DFT results

Crystal	Symmetry	System	Method	Formation energy [eV per atom]
Na2RuTaO6	P21/c	-	r²SCAN	-2.1
NbI3	C2/m	-	r2SCAN+rVV10	-0.6
Ca6MgTl2	Immm	-	r²SCAN	-0.3
LaI5	I4122	-	r²SCAN	-1.1
Fe2CoGa	P4/mmm	-	r²SCAN	-0.1
SrBe2F6	P2	-	HSE	-3.6
NiTa2O6	P42/mnm	-	GGA-PBE	-2.4
NaCuS	P4/nmm	-	optB88-vdW	-0.7
TlPb2ScS4	R-3m	-	r2SCAN+rVV10	-1.1
TlGaCl4 (thallium(I) tetrachlorogallate)	I41/a	-	GGA-PBE	-1.2
Ti3RhCu	I4mm	-	r²SCAN	-0.4
SrZnSi2N4	P-62c	-	r²SCAN	-1.2
Cd3BeS4	P-43m	-	r2SCANh	-0.8
CaLaNi2Sb2	P63/mmc	-	r²SCAN	-0.8
Lu2SbSe3I3	Cm	-	rev-vdW-DF2	-1.1
12R-BaCrO3	R-3m	-	r²SCAN	-2.6
HeCoF3	P4/mbm	-	r2SCAN+U	-1.7
AgMo6Te6	C2/m	-	GGA-PBE	-0.2
Cs2ZnMn2Te4	P42/nnm	-	r2SCAN+rVV10	-0.9
ScTiSi2	Amm2	-	r²SCAN	-0.8
Cs2Mg5Pb3	I4/mmm	-	r²SCAN	-0.2
In4Hf3O12	P-1	-	r²SCAN	-2.7
CuS2 (copper disulphide)	C2	-	r2SCAN+rVV10	0.0
Li2LaAs2	P4/nmm	-	r2SCAN+rVV10	-1.1
BaBe2As2	I4/mmm	-	r²SCAN	-0.8
ordered Au2Te0.3S0.7	P1	-	HSEsol	0.0
Ho6Ir2Au	P-6	-	r²SCAN	-0.8
RbCr2H6F	Cmc21	-	r²SCAN	-0.5
Cs2MgSiO4	I-4	-	r²SCAN	-2.6
GaBAs2	I-42d	-	r2SCAN+rVV10	-0.2
CdS2O7 (cadmium pyrosulfate)	Pa-3	no spin	r²SCAN	-1.3
PbRuO(BO3)	Pnma	-	r²SCAN	-1.6